Computed values

## Hg3ZnSe2Cl4 [Cmc21]
r2SCAN results
ρ_calc: 5.72 g cm⁻³
E_hull (compound itself excluded from the hull): 4 meV/atom
cohesive energy: 2.12 eV per atom

## BaAgP [P6₃/mmc, hexagonal]
r2SCAN results
ρ_calc: 5.84 g cm⁻³
E_hull (compound itself excluded from the hull): -64 meV/atom
cohesive energy: 3.65 eV per atom

## C14 Laves phase YTc₂
r2SCAN results
ρ_calc: 8.60 g cm⁻³
E_hull (compound itself excluded from the hull): -135 meV/atom
cohesive energy: 5.72 eV per atom
DOS(E_F): 1.14 per eV per atom

## Cs2O [Fm-3m]
r2SCAN results
ρ_calc: 5.04 g cm⁻³
E_hull (compound itself excluded from the hull): 76 meV/atom
cohesive energy: 2.44 eV per atom
observed: Cs2O (R-3m): cohesive energy 173 kcal/mol, or 2.501 eV per atom (atomization energy per formula unit); Cs2O (hexagonal, R-3m): density 4.65 g/cm³ (298 K)